Relaxed structures from a DFT study of the reaction O-H* + Ge(OMe)4 → O-Ge(OMe)3* + MeOH (first ligand exchange) on α-cristobalite SiO2(101) with 4.9 single silanols per nm²

They can include metastable forms, forms that only their symmetry keeps from distorting, and reference structures, such as a clean host or a free molecule. Many lattices were held, and may come from another functional. Learned potentials proposed many of the starting structures, and made any amorphous part.

A slab (3 C, 1 Ge, 24 H, 67 O and 32 Si atoms), relaxed in r2SCAN+rVV10 with the first 40 atoms held:
127
Lattice="12.8567 0 0 -2.0524 12.6918 0 0 0 27.5" pbc="T T F"
H 7.08 2.814 6
H 3.353 5.987 6
H -0.375 9.16 6
H 8.755 12.333 6
H 1.73 0.184 6.474
H 10.859 3.357 6.474
H 7.132 6.53 6.474
H 3.405 9.703 6.474
O 5.86 1.102 7.332
O 2.133 4.275 7.332
O 11.262 7.448 7.332
O 7.535 10.621 7.332
Si 6.589 2.542 7.355
Si 2.862 5.715 7.355
Si -0.866 8.888 7.355
Si 8.264 12.061 7.355
Si 2.254 0.295 7.843
O 9.267 0.518 7.773
Si 11.383 3.467 7.843
O 5.539 3.691 7.773
Si 7.656 6.64 7.843
O 1.812 6.864 7.773
Si 3.929 9.813 7.843
O 10.941 10.037 7.773
O 0 2.816 7.898
O 9.129 5.989 7.898
O 5.402 9.162 7.898
O 1.675 12.335 7.898
Si 5.232 0.017 8.345
O 2.383 1.84 8.29
Si 1.505 3.19 8.345
O 11.512 5.013 8.29
Si 10.634 6.363 8.345
O 7.785 8.186 8.29
Si 6.907 9.536 8.345
O 4.058 11.358 8.29
O 7.806 2.577 8.414
O 4.078 5.75 8.414
O 0.351 8.923 8.414
O 9.481 12.096 8.414
Si 9.109 1.721 8.848
Si 5.379 4.891 8.85
Si 10.774 11.237 8.848
O 10.408 2.679 8.864
O 6.679 5.85 8.865
Si 1.652 8.067 8.859
O 2.956 9.02 8.866
O -0.774 12.187 8.868
O 5.239 0.647 9.832
O 1.54 3.832 9.824
O 10.668 7.011 9.821
O 6.917 10.17 9.829
O 8.945 1.144 10.349
O 5.204 4.283 10.337
O 10.507 10.655 10.329
O 1.471 7.516 10.37
O 0.125 2.136 11.238
O 9.195 5.354 11.219
Si 4.596 0.403 11.292
Si 0.886 3.566 11.269
Si 9.997 6.761 11.26
O 5.483 8.543 11.307
Si 6.282 9.949 11.293
O 1.785 11.666 11.285
O 3.581 1.609 11.644
O -0.151 4.761 11.602
O 8.981 7.964 11.608
O 5.289 11.175 11.637
Si 11.071 10.828 11.836
Si 9.453 1.382 11.868
Si 5.689 4.512 11.865
Si 1.941 7.701 11.913
O -0.319 10.172 11.912
O 10.911 0.749 12.133
O 7.162 3.9 12.133
O 3.416 7.087 12.145
O 9.576 2.951 12.227
O 5.806 6.085 12.197
O -1.633 12.387 12.231
O 5.788 0.456 12.391
Si 12.471 1.085 12.37
O 2.041 3.6 12.399
Si 8.706 4.304 12.357
O 11.156 6.754 12.39
Si 4.967 7.451 12.394
O 2.04 9.253 12.358
O 7.468 9.976 12.392
Si 1.168 10.62 12.371
Si -0.38 5.888 12.744
O 8.386 0.645 12.833
Si 3.365 2.748 12.782
O 4.646 3.742 12.832
O 0.893 6.881 12.841
Si 8.768 9.089 12.754
O 10.062 10.056 12.843
Si 5.077 12.321 12.754
O -0.141 1.747 13.84
O 8.929 4.975 13.829
O 1.133 11.349 13.802
O 5.181 8.021 13.9
H 9.844 4.953 14.149
H 0.763 1.676 14.183
O 3.035 2.109 14.231
O -0.741 5.169 14.164
H 6.097 8.181 14.168
O 8.404 8.373 14.175
O 4.898 11.633 14.207
H -0.341 4.308 14.334
H 8.751 7.485 14.321
H 6.618 2.188 14.525
H 1.649 11.075 14.589
H 3.69 1.519 14.65
H 3.691 9.177 15.347
O 5.241 0.942 15.509
C 6.088 2.111 15.481
H 5.436 2.977 15.589
Ge 4.015 12.086 15.651
O 2.7 10.947 15.915
H 6.963 12.537 16.032
H 2.15 9.003 16.225
C 3.077 9.573 16.16
H 6.805 2.09 16.306
H 6.664 10.803 16.281
C 6.53 11.799 16.713
O 5.146 12.074 16.982
H 3.613 9.495 17.109
H 7.046 11.847 17.672

A slab (3 C, 1 Ge, 24 H, 67 O and 32 Si atoms), relaxed in r2SCAN+rVV10 with the first 40 atoms held:
127
Lattice="12.8567 0 0 -2.0524 12.6918 0 0 0 27.5" pbc="T T F"
H 7.08 2.814 6
H 3.353 5.987 6
H -0.375 9.16 6
H 8.755 12.333 6
H 1.73 0.184 6.474
H 10.859 3.357 6.474
H 7.132 6.53 6.474
H 3.405 9.703 6.474
O 5.86 1.102 7.332
O 2.133 4.275 7.332
O 11.262 7.448 7.332
O 7.535 10.621 7.332
Si 6.589 2.542 7.355
Si 2.862 5.715 7.355
Si -0.866 8.888 7.355
Si 8.264 12.061 7.355
Si 2.254 0.295 7.843
O 9.267 0.518 7.773
Si 11.383 3.467 7.843
O 5.539 3.691 7.773
Si 7.656 6.64 7.843
O 1.812 6.864 7.773
Si 3.929 9.813 7.843
O 10.941 10.037 7.773
O 0 2.816 7.898
O 9.129 5.989 7.898
O 5.402 9.162 7.898
O 1.675 12.335 7.898
Si 5.232 0.017 8.345
O 2.383 1.84 8.29
Si 1.505 3.19 8.345
O 11.512 5.013 8.29
Si 10.634 6.363 8.345
O 7.785 8.186 8.29
Si 6.907 9.536 8.345
O 4.058 11.358 8.29
O 7.806 2.577 8.414
O 4.078 5.75 8.414
O 0.351 8.923 8.414
O 9.481 12.096 8.414
Si 10.771 11.237 8.845
Si 9.11 1.721 8.852
O 10.409 2.68 8.864
Si 5.378 4.891 8.853
O 6.68 5.847 8.866
Si 1.651 8.066 8.855
O 2.954 9.021 8.867
O -0.773 12.182 8.87
O 5.253 0.629 9.845
O 1.535 3.837 9.818
O 10.685 7.013 9.818
O 6.919 10.173 9.828
O 5.187 4.299 10.345
O 10.475 10.656 10.322
O 8.959 1.148 10.353
O 1.466 7.504 10.362
O 0.169 2.1 11.235
O 9.237 5.314 11.187
Si 4.628 0.364 11.312
Si 0.9 3.546 11.266
Si 10.016 6.731 11.252
O 5.506 8.502 11.27
Si 6.288 9.923 11.29
O 1.781 11.639 11.26
O -0.154 4.718 11.621
O 8.984 7.918 11.601
O 3.612 1.565 11.688
O 5.283 11.123 11.668
Si 11.045 10.803 11.824
Si 9.452 1.364 11.883
Si 5.692 4.502 11.872
Si 1.942 7.675 11.901
O -0.345 10.131 11.859
O 10.924 0.749 12.14
O 7.173 3.898 12.087
O 3.422 7.083 12.133
O 5.802 6.068 12.241
O 9.575 2.932 12.26
Si 8.713 4.292 12.338
Si 1.136 10.585 12.303
O -1.639 12.35 12.252
O 5.781 0.344 12.444
Si 12.486 1.068 12.374
O 2.077 3.603 12.368
O 11.173 6.733 12.385
Si 4.974 7.447 12.384
O 2.016 9.23 12.354
O 7.477 9.926 12.388
O 8.389 0.612 12.826
Si 3.379 2.734 12.791
O 4.671 3.711 12.845
Si -0.373 5.859 12.75
O 0.906 6.849 12.837
Si 8.771 9.036 12.754
O 10.062 10.013 12.842
Si 5.106 12.256 12.823
O 1.053 11.303 13.748
O -0.102 1.737 13.839
O 8.913 5.019 13.79
O 5.165 8.075 13.87
H 0.831 1.774 14.111
O 2.965 2.136 14.236
H 9.81 4.965 14.151
O -0.724 5.16 14.181
H 8.674 7.369 14.238
H 6.073 8.252 14.154
O 8.442 8.304 14.172
H -0.359 4.281 14.34
O 5.067 11.646 14.31
H 4.46 10.935 14.579
H 3.526 1.468 14.691
H 2.214 8.354 15.027
H -1.271 10.704 15.268
Ge 1.69 11.274 15.364
O 4.299 0.239 15.574
O 3.06 10.2 15.572
C 2.776 8.81 15.848
H 3.736 8.307 15.934
H -1.002 12.282 16.056
C -0.913 11.196 16.177
H 6.17 0.105 16.479
O 0.435 10.806 16.486
C 5.193 0.558 16.655
H 5.292 1.645 16.668
H 2.208 8.717 16.776
H -1.529 10.883 17.02
H 4.785 0.225 17.613

A slab (3 C, 1 Ge, 24 H, 67 O and 32 Si atoms), relaxed in r2SCAN+rVV10 with the first 40 atoms held:
127
Lattice="12.8567 0 0 -2.0524 12.6918 0 0 0 27.5" pbc="T T F"
H 7.08 2.814 6
H 3.353 5.987 6
H -0.375 9.16 6
H 8.755 12.333 6
H 1.73 0.184 6.474
H 10.859 3.357 6.474
H 7.132 6.53 6.474
H 3.405 9.703 6.474
O 5.86 1.102 7.332
O 2.133 4.275 7.332
O 11.262 7.448 7.332
O 7.535 10.621 7.332
Si 6.589 2.542 7.355
Si 2.862 5.715 7.355
Si -0.866 8.888 7.355
Si 8.264 12.061 7.355
Si 2.254 0.295 7.843
O 9.267 0.518 7.773
Si 11.383 3.467 7.843
O 5.539 3.691 7.773
Si 7.656 6.64 7.843
O 1.812 6.864 7.773
Si 3.929 9.813 7.843
O 10.941 10.037 7.773
O 0 2.816 7.898
O 9.129 5.989 7.898
O 5.402 9.162 7.898
O 1.675 12.335 7.898
Si 5.232 0.017 8.345
O 2.383 1.84 8.29
Si 1.505 3.19 8.345
O 11.512 5.013 8.29
Si 10.634 6.363 8.345
O 7.785 8.186 8.29
Si 6.907 9.536 8.345
O 4.058 11.358 8.29
O 7.806 2.577 8.414
O 4.078 5.75 8.414
O 0.351 8.923 8.414
O 9.481 12.096 8.414
Si 9.109 1.721 8.847
Si 5.379 4.89 8.849
Si 10.773 11.237 8.849
O 10.408 2.68 8.864
O 6.679 5.849 8.865
Si 1.652 8.067 8.859
O 2.956 9.02 8.866
O -0.774 12.186 8.868
O 5.245 0.641 9.836
O 1.543 3.833 9.822
O 10.676 7.008 9.821
O 6.909 10.172 9.83
O 8.946 1.146 10.348
O 5.203 4.281 10.336
O 10.499 10.658 10.33
O 1.471 7.518 10.372
O 0.135 2.124 11.227
O 9.195 5.349 11.211
Si 4.601 0.389 11.295
Si 0.888 3.558 11.265
Si 10.001 6.754 11.257
O 5.486 8.534 11.305
Si 6.285 9.941 11.298
O 1.791 11.652 11.28
O -0.155 4.748 11.6
O 8.986 7.958 11.597
O 3.585 1.595 11.651
O 5.291 11.159 11.668
Si 11.066 10.822 11.836
Si 9.455 1.384 11.866
Si 5.688 4.507 11.863
Si 1.938 7.696 11.916
O -0.323 10.167 11.898
O 10.913 0.752 12.127
O 7.162 3.896 12.13
O 3.415 7.086 12.148
O 9.579 2.953 12.228
O 5.803 6.077 12.201
O -1.637 12.379 12.24
O 5.785 0.435 12.405
Si 12.473 1.083 12.366
O 2.044 3.595 12.394
Si 8.706 4.304 12.352
O 11.155 6.742 12.392
Si 4.967 7.446 12.394
O 2.03 9.246 12.372
O 7.474 9.963 12.392
Si 1.159 10.615 12.365
Si -0.381 5.874 12.743
O 8.384 0.652 12.828
Si 3.365 2.742 12.78
O 4.649 3.732 12.83
O 0.892 6.867 12.84
Si 8.773 9.073 12.754
O 10.064 10.043 12.845
Si 5.085 12.319 12.771
O -0.137 1.761 13.829
O 8.924 4.982 13.823
O 1.105 11.355 13.79
O 5.179 8.018 13.899
H 9.838 4.956 14.147
H 0.766 1.687 14.175
O 3.029 2.112 14.233
O -0.735 5.148 14.161
H 6.09 8.197 14.171
O 8.413 8.34 14.165
O 4.925 11.658 14.243
H -0.367 4.267 14.303
H 8.733 7.438 14.284
H 6.6 2.164 14.461
H 1.629 11.108 14.58
H 3.683 1.523 14.655
H 3.621 9.235 15.138
C 6.091 2.124 15.429
O 5.234 0.964 15.516
H 5.448 3 15.521
Ge 4.004 12.101 15.652
O 2.679 10.96 15.897
C 3.047 9.565 16.006
H 2.116 9.001 16.067
H 6.831 2.126 16.235
H 3.631 9.397 16.916
O 5.141 12.068 16.98
C 4.612 12.31 18.288
H 6.192 0.604 18.358
H 3.88 11.548 18.574
H 5.455 12.271 18.98

A slab (3 C, 1 Ge, 24 H, 67 O and 32 Si atoms), relaxed in r2SCAN+rVV10 with the first 40 atoms held:
127
Lattice="12.8567 0 0 -2.0524 12.6918 0 0 0 27.5" pbc="T T F"
H 7.08 2.814 6
H 3.353 5.987 6
H -0.375 9.16 6
H 8.755 12.333 6
H 1.73 0.184 6.474
H 10.859 3.357 6.474
H 7.132 6.53 6.474
H 3.405 9.703 6.474
O 5.86 1.102 7.332
O 2.133 4.275 7.332
O 11.262 7.448 7.332
O 7.535 10.621 7.332
Si 6.589 2.542 7.355
Si 2.862 5.715 7.355
Si -0.866 8.888 7.355
Si 8.264 12.061 7.355
Si 2.254 0.294 7.843
O 9.266 0.518 7.774
Si 11.383 3.467 7.843
O 5.539 3.691 7.774
Si 7.656 6.64 7.843
O 1.812 6.864 7.774
Si 3.929 9.813 7.843
O 10.942 10.037 7.774
O 0 2.816 7.898
O 9.129 5.989 7.898
O 5.402 9.162 7.898
O 1.675 12.335 7.898
Si 5.232 0.017 8.345
O 2.383 1.84 8.29
Si 1.505 3.19 8.345
O 11.512 5.013 8.29
Si 10.634 6.363 8.345
O 7.785 8.186 8.29
Si 6.907 9.536 8.345
O 4.058 11.358 8.29
O 7.806 2.577 8.414
O 4.078 5.75 8.414
O 0.351 8.923 8.414
O 9.48 12.096 8.414
Si 10.771 11.237 8.845
Si 9.11 1.72 8.852
O 10.409 2.68 8.864
Si 5.378 4.891 8.853
O 6.68 5.848 8.866
Si 1.651 8.067 8.855
O 2.955 9.021 8.868
O -0.773 12.183 8.871
O 5.254 0.629 9.845
O 1.534 3.837 9.819
O 10.684 7.012 9.819
O 6.919 10.173 9.828
O 5.189 4.297 10.345
O 10.477 10.656 10.322
O 8.959 1.148 10.353
O 1.467 7.506 10.364
O 0.163 2.103 11.237
O 9.231 5.318 11.192
Si 4.626 0.364 11.311
Si 0.898 3.547 11.266
Si 10.014 6.734 11.253
O 5.504 8.504 11.271
Si 6.286 9.925 11.29
O 1.778 11.64 11.257
O -0.154 4.723 11.62
O 8.985 7.925 11.599
O 3.61 1.566 11.685
O 5.281 11.126 11.666
Si 11.044 10.805 11.825
Si 9.45 1.365 11.883
Si 5.691 4.501 11.873
Si 1.942 7.677 11.903
O -0.346 10.134 11.867
O 10.921 0.749 12.144
O 7.172 3.898 12.094
O 3.422 7.085 12.138
O 5.8 6.068 12.239
O 9.574 2.934 12.258
Si 8.712 4.293 12.342
Si 1.137 10.588 12.305
O -1.64 12.354 12.252
O 5.777 0.343 12.446
Si 12.482 1.07 12.376
O 2.074 3.601 12.369
O 11.17 6.736 12.386
Si 4.975 7.447 12.386
O 2.017 9.233 12.356
O 7.474 9.93 12.388
O 8.385 0.616 12.825
Si 3.377 2.733 12.791
O 4.668 3.711 12.845
Si -0.374 5.863 12.75
O 0.904 6.853 12.838
Si 8.769 9.041 12.754
O 10.06 10.018 12.844
Si 5.103 12.258 12.822
O 1.063 11.309 13.749
O -0.103 1.735 13.842
O 8.915 5.015 13.796
O 5.17 8.073 13.872
H 0.83 1.769 14.114
O 2.966 2.131 14.235
H 9.814 4.963 14.152
O -0.726 5.163 14.18
H 8.68 7.375 14.241
H 6.08 8.247 14.152
O 8.435 8.307 14.169
H -0.353 4.288 14.343
O 5.069 11.648 14.31
H 4.461 10.94 14.585
H 3.53 1.468 14.692
H 2.31 8.329 15.009
H -1.247 10.863 15.257
Ge 1.7 11.27 15.364
O 4.297 0.238 15.587
O 3.077 10.202 15.567
C 2.809 8.811 15.854
H 3.775 8.334 16.006
C -0.888 11.22 16.227
H -0.964 12.312 16.259
H 6.195 0.142 16.44
O 0.454 10.779 16.485
C 5.207 0.55 16.658
H 5.264 1.638 16.714
H 2.19 8.72 16.749
H -1.513 10.798 17.015
H 4.838 0.161 17.612

A slab (3 C, 1 Ge, 24 H, 67 O and 32 Si atoms), relaxed in r2SCAN+rVV10 with the first 40 atoms held:
127
Lattice="12.8567 0 0 -2.0524 12.6918 0 0 0 27.5" pbc="T T F"
H 7.08 2.814 6
H 3.353 5.987 6
H -0.375 9.16 6
H 8.755 12.333 6
H 1.73 0.184 6.474
H 10.859 3.357 6.474
H 7.132 6.53 6.474
H 3.405 9.703 6.474
O 5.86 1.102 7.332
O 2.133 4.275 7.332
O 11.262 7.448 7.332
O 7.535 10.621 7.332
Si 6.589 2.542 7.355
Si 2.862 5.715 7.355
Si -0.866 8.888 7.355
Si 8.264 12.061 7.355
Si 2.254 0.294 7.843
O 9.266 0.518 7.774
Si 11.383 3.467 7.843
O 5.539 3.691 7.774
Si 7.656 6.64 7.843
O 1.812 6.864 7.774
Si 3.929 9.813 7.843
O 10.942 10.037 7.774
O 0 2.816 7.898
O 9.129 5.989 7.898
O 5.402 9.162 7.898
O 1.675 12.335 7.898
Si 5.232 0.017 8.345
O 2.383 1.84 8.29
Si 1.505 3.19 8.345
O 11.512 5.013 8.29
Si 10.634 6.363 8.345
O 7.785 8.186 8.29
Si 6.907 9.536 8.345
O 4.058 11.358 8.29
O 7.806 2.577 8.414
O 4.078 5.75 8.414
O 0.351 8.923 8.414
O 9.48 12.096 8.414
Si 9.109 1.722 8.849
Si 5.379 4.891 8.85
Si 10.774 11.237 8.85
O 10.409 2.679 8.866
O 6.679 5.85 8.866
Si 1.651 8.067 8.859
O 2.956 9.019 8.867
O -0.774 12.187 8.869
O 5.247 0.641 9.836
O 1.542 3.831 9.823
O 10.677 7.009 9.821
O 6.913 10.169 9.832
O 8.944 1.149 10.35
O 5.199 4.286 10.338
O 10.505 10.659 10.332
O 1.464 7.516 10.369
O 0.137 2.116 11.227
O 9.204 5.337 11.203
Si 4.601 0.381 11.293
Si 0.889 3.551 11.266
Si 10.002 6.746 11.255
O 5.489 8.522 11.299
Si 6.287 9.931 11.297
O 1.788 11.645 11.266
O -0.155 4.738 11.606
O 8.982 7.944 11.599
O 3.584 1.584 11.653
O 5.29 11.147 11.666
Si 11.066 10.819 11.841
Si 9.451 1.378 11.871
Si 5.685 4.504 11.866
Si 1.935 7.69 11.912
O -0.322 10.166 11.913
O 10.91 0.749 12.128
O 7.161 3.895 12.124
O 3.411 7.076 12.136
O 9.572 2.946 12.243
O 5.798 6.073 12.216
Si 8.704 4.301 12.349
O -1.641 12.375 12.25
O 5.784 0.421 12.403
Si 12.47 1.079 12.368
O 2.045 3.586 12.395
O 11.156 6.735 12.39
Si 4.959 7.442 12.392
O 2.031 9.239 12.37
O 7.472 9.947 12.396
Si 1.167 10.612 12.361
Si -0.381 5.868 12.745
O 8.383 0.637 12.829
Si 3.365 2.731 12.782
O 4.65 3.721 12.831
O 0.891 6.862 12.839
Si 8.773 9.06 12.756
O 10.062 10.034 12.842
Si 5.083 12.304 12.771
O -0.141 1.762 13.83
O 8.919 4.996 13.813
O 1.152 11.367 13.78
O 5.151 8.026 13.895
H 9.831 4.969 14.142
H 0.763 1.69 14.174
O 3.028 2.1 14.233
O -0.734 5.147 14.165
H 6.056 8.222 14.176
O 8.431 8.325 14.169
O 4.922 11.636 14.239
H -0.375 4.261 14.302
H 8.705 7.403 14.257
H 6.534 2.156 14.441
H 3.672 1.495 14.647
H 1.624 11.059 14.581
H 3.503 9.107 15.216
C 6.071 2.084 15.43
O 5.216 0.922 15.515
H 5.436 2.956 15.584
Ge 3.992 12.061 15.647
O 2.679 10.912 15.912
C 3.067 9.535 16.122
H 6.849 2.055 16.199
H 2.161 8.993 16.392
H 3.79 9.46 16.94
O 5.126 12.039 16.979
H 6.209 0.625 18.331
C 4.595 12.314 18.279
H 3.834 11.581 18.567
H 5.429 12.255 18.979
